triclinic SrCo2P2O8 (No. 2)
functional: HSE06 hybrid DFT
sizes of the largest moments within atomic spheres (Co): 2.56 μB